Simulation summary

Mn-site Ag (Ag_Mn) (next to 3 Br and 3 Cl) in Mn2Cl2BrI [No. 8] (substituted fraction x = 1/8) was studied in LDA (remark: doubtful: the moment doesn't fit the electron count, so bands are partly filled on this k-mesh), where its theoretical largest E_g near the Fermi energy equals 0.745 eV and its theoretical electronic gap between occupied and empty levels equals 0.000 eV. β-TaNO [P21/c] was studied in HSE, where its theoretical largest E_g near the Fermi energy equals 3.172 eV and its theoretical electronic gap between occupied and empty levels equals 3.172 eV. When it is measured, the band gap is 2.5 eV.